Calculations on Hf$_{4}$GaN$_{2}$ (space group Cmcm) with DFT (r2SCAN) yield a hafnium 5d occupation number per atom of 2.8, a band center ε_5d − E$_{F}$ of occupied Hf states of -3.05 eV, a gallium 4s occupation number per atom of 1.1, a band center ε_4s − E$_{F}$ of occupied Ga states of -7.44 eV, a gallium 4p occupation number per atom of 2.5 and a band center ε_4p − E$_{F}$ of occupied Ga states of -2.89 eV.

Calculations on LaNiRuSi2 (space group I-4m2) with DFT (r2SCAN) yield a ruthenium 4d occupation number per atom of 7.5, a band center ε_4d − E$_{F}$ of occupied Ru states of -2.89 eV, a silicon 3p occupation number per atom of 2.8 and a band center ε_3p − E$_{F}$ of occupied Si states of -3.51 eV.